r²SCAN+rVV10 run on pristine Mo(110), reaction [CH3O3S]* + MoCl5 → Cl* + [CH3O3S]MoCl4* at a full inhibitor layer of methanesulfonic acid (bound by MeSO3H → CH3SO3* + ½ H2; 5.9 per nm²), 1.54 nm² supercell (remark: not checked against measurements) finished: ΔE_rxn (separated reactants → adsorbed products) = -0.66 eV
RPBE//rev-vdW-DF2 run on CHCHCHCC* + O* → CCHCHCC* + OH* on Ru(10-11) (remark: not checked against measurements) finished: reaction energy at infinite separation of the adsorbed species = 0.24 eV